{"compound": "reaction TaCl5(g) + 9/2 SiH4(g) → TaSi2(s) + 5/2 SiCl2(g) + 9 H2(g)", "method": "rev-vdW-DF2", "remark": "this method missed its lab check, putting depositions too far uphill", "electronic energy change of the reaction, ΔE [eV]": 1.67, "ΔrG at 200 °C, pi = 1 bar for every gas [eV]": -2.10, "ΔrG at 300 °C, pi = 1 bar for every gas [eV]": -2.80, "ΔrG at 400 °C, pi = 1 bar for every gas [eV]": -3.53}
{"compound": "the reaction MoF6(g) + 3 H2(g) → Mo(s) + 6 HF(g)", "method": "r2SCAN+rVV10//rev-vdW-DF2", "remark": "this method missed its lab check, putting depositions too far uphill", "electronic energy change of the reaction, ΔE [eV]": 1.54, "ΔrG at 200 °C, pi = 1 bar for every gas [eV]": 0.34, "ΔrG at 300 °C, pi = 1 bar for every gas [eV]": 0.01, "ΔrG at 400 °C, pi = 1 bar for every gas [eV]": -0.31}
{"compound": "the reaction MoO2Cl2(g) + 5 SiH3Cl(g) → MoSi2(s) + SiCl2(g) + 2 SiO(g) + 5 H2(g) + 5 HCl(g)", "method": "rev-vdW-DF2", "remark": "this method missed its lab check, putting depositions too far uphill", "electronic energy change of the reaction, ΔE [eV]": 4.89, "ΔrG at 200 °C, pi = 1 bar for every gas [eV]": 0.57, "ΔrG at 300 °C, pi = 1 bar for every gas [eV]": -0.25, "ΔrG at 400 °C, pi = 1 bar for every gas [eV]": -1.08}
{"compound": "the reaction TiCpCl3(g) + 7/2 SiH3N(CH3)2(g) → TiSi2(s) + 7/2 CH3NCH2(g) + 3/2 SiCl2(g) + 5/2 C2H4(g) + 9/2 H2(g)", "method": "RPBE//rev-vdW-DF2", "remark": "this method missed its lab check, putting depositions too far uphill", "electronic energy change of the reaction, ΔE [eV]": 6.44, "ΔrG at 200 °C, pi = 1 bar for every gas [eV]": 0.97, "ΔrG at 300 °C, pi = 1 bar for every gas [eV]": -0.05, "ΔrG at 400 °C, pi = 1 bar for every gas [eV]": -1.07}
{"compound": "overall ALD reaction Ru(PF₃)₅(g) + 10 NH₃(g) → Ru(s) + 5 N₂(g) + 5 PH₃(g) + 15 HF(g)", "method": "optB88-vdW//rev-vdW-DF2", "remark": "this method missed its lab check, putting depositions too far uphill", "electronic energy change of the reaction, ΔE [eV]": 17.75, "ΔrG at 200 °C, pi = 1 bar for every gas [eV]": 5.80, "ΔrG at 300 °C, pi = 1 bar for every gas [eV]": 3.75, "ΔrG at 400 °C, pi = 1 bar for every gas [eV]": 1.69}
{"compound": "the reaction 25 NiSi(s) + Ni(acac)2(g) → 13 Ni2Si(s) + 2 SiO2(s) + 10 SiC(s) + 7 H2(g)", "system": "acac: acetylacetonate", "method": "optB88-vdW//rev-vdW-DF2", "remark": "this method missed its lab check, putting depositions too far uphill", "electronic energy change of the reaction, ΔE [eV]": -11.49, "ΔrG at 200 °C, pi = 1 bar for every gas [eV]": -15.49, "ΔrG at 300 °C, pi = 1 bar for every gas [eV]": -16.03, "ΔrG at 400 °C, pi = 1 bar for every gas [eV]": -16.55}
{"compound": "reaction Ir(EtCp)(chd)(g) + 13 HCOOH(g) → Ir(s) + 26 CO(g) + 43/2 H2(g)", "system": "chd: 1,3-cyclohexadiene", "method": "optB88-vdW//rev-vdW-DF2", "remark": "this method missed its lab check, putting depositions too far uphill", "electronic energy change of the reaction, ΔE [eV]": 29.46, "ΔrG at 200 °C, pi = 1 bar for every gas [eV]": 1.55, "ΔrG at 300 °C, pi = 1 bar for every gas [eV]": -3.10, "ΔrG at 400 °C, pi = 1 bar for every gas [eV]": -7.78}
{"compound": "reaction 5 Al(CH3CH(CH2)CH3)3(g) + TiCpCl3(g) → Al3Ti(s) + AlCp(g) + AlCl3(g) + 15 CH3C(CH2)CH3(g) + 15/2 H2(g)", "method": "optB88-vdW//rev-vdW-DF2", "remark": "this method missed its lab check, putting depositions too far uphill", "electronic energy change of the reaction, ΔE [eV]": 11.93, "ΔrG at 200 °C, pi = 1 bar for every gas [eV]": -3.22, "ΔrG at 300 °C, pi = 1 bar for every gas [eV]": -5.90, "ΔrG at 400 °C, pi = 1 bar for every gas [eV]": -8.60}
{"compound": "reaction Ir(CH2CHCH2)3(g) + AlH(CH3)2(g) → IrAl(s) + 11/2 C2H4(g)", "method": "r2SCAN+rVV10//rev-vdW-DF2", "remark": "this method missed its lab check, putting depositions too far uphill", "electronic energy change of the reaction, ΔE [eV]": -1.43, "ΔrG at 200 °C, pi = 1 bar for every gas [eV]": -3.92, "ΔrG at 300 °C, pi = 1 bar for every gas [eV]": -4.42, "ΔrG at 400 °C, pi = 1 bar for every gas [eV]": -4.91}
{"compound": "reaction Ti(CH3)Cl3(g) + 4 Al(CH3)3(g) + 7/2 H2(g) → TiAl(s) + 3 Al(CH3)2Cl(g) + 7 CH4(g)", "method": "optB88-vdW//rev-vdW-DF2", "remark": "this method missed its lab check, putting depositions too far uphill", "electronic energy change of the reaction, ΔE [eV]": -5.17, "ΔrG at 200 °C, pi = 1 bar for every gas [eV]": -4.89, "ΔrG at 300 °C, pi = 1 bar for every gas [eV]": -4.96, "ΔrG at 400 °C, pi = 1 bar for every gas [eV]": -5.01}
{"compound": "reaction 9 AlH3(N(CH3)3)(g) + Co2(CO)8(g) → Co2Al9(s) + 9 N(CH3)3(g) + 8 CO(g) + 27/2 H2(g)", "method": "RPBE//rev-vdW-DF2", "remark": "this method missed its lab check, putting depositions too far uphill", "electronic energy change of the reaction, ΔE [eV]": 0.05, "ΔrG at 200 °C, pi = 1 bar for every gas [eV]": -13.25, "ΔrG at 300 °C, pi = 1 bar for every gas [eV]": -15.81, "ΔrG at 400 °C, pi = 1 bar for every gas [eV]": -18.37}
{"compound": "reaction Ru(Me-amd)2(CO)2(g) → Ru(s) + 9/2 C(s) + CO2(g) + 2 N2(g) + 9/2 CH4(g)", "system": "Me-amd: N,N'-dimethylacetamidinate", "method": "RPBE//rev-vdW-DF2", "remark": "this method missed its lab check, putting depositions too far uphill", "electronic energy change of the reaction, ΔE [eV]": -4.24, "ΔrG at 200 °C, pi = 1 bar for every gas [eV]": -8.56, "ΔrG at 300 °C, pi = 1 bar for every gas [eV]": -9.35, "ΔrG at 400 °C, pi = 1 bar for every gas [eV]": -10.13}